Computed values

Crystal & Space group & System & Functional & Remark & O 1s binding energy shift relative to defect-free bulk in the initial-state approximation (single atom 3.2 Å from the defect centre) [eV] & ΔE$_{B}$(O 1s) relative to the perfect crystal (initial state, mean of 2 atoms 3.4 Å from the defect centre) [eV] \\
\hline
alpha-quartz SiO$_{2}$ & P3$_{2}$21 & Cu$_{\mathrm{i}}$–N$_{\mathrm{O}}$ pair, in the q = 0 charge state & r2SCAN meta-GGA & such values missed their lab check & 0.04 & -0.37 \\